{"compound": "CuZn2As2O8", "space_group": "P-1", "system": "(001) surface, 12.6 Å film", "method": "r2SCAN+D3(BJ)", "ionisation energy [eV]": 7.74}
{"compound": "orthorhombic ordered W₀.₅Mo₀.₅Se₂", "space_group": "Pmma, orthorhombic", "system": "sheet, thickness 1 layer", "method": "PBE+D3(BJ)", "ionisation energy [eV]": 5.17}
{"compound": "Mo3Se2STe3", "system": "sheet", "method": "PBEsol", "remark": "doubtful", "ionisation energy [eV]": 4.84}
{"compound": "sanmartinite (zinc tungstate)", "system": "(001)-oriented surface, 7.5 Å thick", "method": "PBEsol", "ionisation energy [eV]": 7.63}
{"compound": "monoclinic BiSbS₃", "space_group": "C2/m, monoclinic", "system": "sheet, thickness 1 layer", "method": "PBE+D3(BJ)", "ionisation energy [eV]": 6.16}
{"compound": "monoclinic ordered WS₁.₅Se₀.₅", "space_group": "P2₁/m, monoclinic", "system": "sheet, thickness 1 layer", "method": "TPSS", "remark": "doubtful", "ionisation energy [eV]": 5.36}
{"compound": "monoclinic SnGeBi₄Te₈", "space_group": "Cm, monoclinic", "system": "sheet, thickness 1 layer", "method": "HSE06@PBE", "remark": "doubtful", "ionisation energy [eV]": 5.23}
{"compound": "monoclinic SiO₂ (silica)", "space_group": "Cc, monoclinic", "system": "(010)-oriented surface, 8.7 Å thick", "method": "PBE+D3", "ionisation energy [eV]": 6.55, "lab value": "SiO2 (amorphous): ionisation energy 9.4 eV"}
{"compound": "ilmenite-type zinc metatitanate", "system": "(101̄1)-oriented surface, 8.4 Å thick", "method": "r2SCAN", "ionisation energy [eV]": 6.97}
{"compound": "ZnSe (zinc selenide)", "system": "(110) film, ~8 Å thick, outermost Se replaced by Te", "method": "PBEsol+D3(BJ)", "ionisation energy [eV]": 5.02}
{"compound": "alpha-quartz germanium dioxide", "space_group": "P3₁21, trigonal", "system": "(0001)-oriented surface, 11.2 Å thick", "method": "LDA", "ionisation energy [eV]": 8.55}
{"compound": "rhombohedral LiGaTe₂ (lithium gallium telluride)", "space_group": "R3m, rhombohedral", "system": "(112̄0)-oriented surface, 11.0 Å thick", "method": "r2SCAN", "ionisation energy [eV]": 5.46}
{"compound": "AlSb", "system": "(11-20) film, about 11 Å thick, with As for the outermost Sb", "method": "HSE06", "ionisation energy [eV]": 5.65}
{"compound": "trigonal CaGaGeH", "space_group": "P3m1, trigonal", "system": "(112̄0)-oriented surface, 4.2 Å thick", "method": "r2SCAN", "ionisation energy [eV]": 4.14}
{"compound": "monoclinic SnPtS₂Se₂", "space_group": "C2/m, monoclinic", "system": "sheet, 3-layer", "method": "r2SCAN+rVV10+SOC", "ionisation energy [eV]": 5.64}
{"compound": "monoclinic Al₄PAs₂Sb", "space_group": "Cm, monoclinic", "system": "(010)-oriented surface, 4.1 Å thick", "method": "optB88-vdW", "ionisation energy [eV]": 5.65}
{"compound": "rhombohedral Sn₂CGe", "space_group": "R3m, rhombohedral", "system": "(112̄0)-oriented surface, 3.9 Å thick", "method": "PBEsol", "ionisation energy [eV]": 4.60}
{"compound": "Bi₂Sb₂SeSTe₄", "system": "sheet", "method": "PBE0@PBE", "remark": "doubtful", "ionisation energy [eV]": 6.30}
{"compound": "In₂Sb₄Se₆Te₃", "system": "sheet", "method": "PBEsol", "ionisation energy [eV]": 5.34}
{"compound": "ordered Mg₀.₅Zn₀.₅Se", "system": "(11-20) film, ~10 Å thick, outermost Se replaced by O", "method": "PBE", "ionisation energy [eV]": 5.37}
{"compound": "WS₂ (tungsten disulfide)", "system": "neutral S-on-W antisite (SW) in a sheet, 36-atom simulation cell", "method": "HSEsol", "ionisation energy [eV]": 5.63}
{"compound": "rock-salt KCl", "space_group": "Fm-3m", "system": "(001) surface, 15.6 Å film", "method": "LDA", "ionisation energy [eV]": 6.43, "lab value": "KCl (Fm-3m): ionisation energy 8.72 eV (photoelectric threshold)"}
{"compound": "trigonal ordered Ga₀.₅Al₀.₅N", "space_group": "P3m1, trigonal", "system": "(112̄0)-oriented surface, 7.9 Å thick", "method": "HSE06@PBE", "ionisation energy [eV]": 6.57}
{"compound": "wurtzite cadmium selenide", "system": "(101̄0)-oriented surface, 7.5 Å thick", "method": "HSE06@PBE", "ionisation energy [eV]": 6.22, "lab value": "CdSe (P63mc): ionisation energy 6.65 eV"}
{"compound": "monoclinic BaPI", "space_group": "Cc, monoclinic", "system": "(010)-oriented surface, 7.6 Å thick", "method": "PBE", "remark": "doubtful: the cells may differ in a second way, such as a distortion that only some of them made, so their differences needn't come from the stated change", "ionisation energy [eV]": 4.35}
{"compound": "hexagonal BaAl₂P₂", "space_group": "P6₃/mmc, hexagonal", "system": "(112̄0)-oriented surface, 7.9 Å thick", "method": "PBE", "ionisation energy [eV]": 3.21}
{"compound": "rhombohedral ordered Cd₀.₅Zn₀.₅Se", "space_group": "R3m, rhombohedral", "system": "(112̄0)-oriented surface, 6.1 Å thick", "method": "LDA", "ionisation energy [eV]": 5.80}
{"compound": "trigonal InGa₂P₂Sb", "space_group": "P3m1, trigonal", "system": "(112̄0)-oriented surface, 8.1 Å thick", "method": "revPBE", "ionisation energy [eV]": 4.64}
{"compound": "Ga2PAs", "space_group": "Pmc21", "system": "(110) surface, 6.9 Å film", "method": "PBE", "ionisation energy [eV]": 5.14}
{"compound": "hexagonal Li₃Bi (lithium bismuthide)", "space_group": "P6₃/mmc, hexagonal", "system": "(0001)-oriented surface, 16.9 Å thick", "method": "PBE+D3(BJ)", "ionisation energy [eV]": 2.91, "lab value": "Li3Bi (Fm-3m): ionisation energy 3.6 eV (photoemissive threshold)"}
{"compound": "trigonal ordered Sc₀.₅Al₀.₅N", "space_group": "P3m1, trigonal", "system": "(112̄0)-oriented surface, 10.0 Å thick", "method": "PBE", "ionisation energy [eV]": 4.26}
{"compound": "monoclinic ordered Mo₀.₅W₀.₅S₂", "space_group": "Cm, monoclinic", "system": "sheet, 3-layer", "method": "LDA", "remark": "doubtful", "ionisation energy [eV]": 5.33}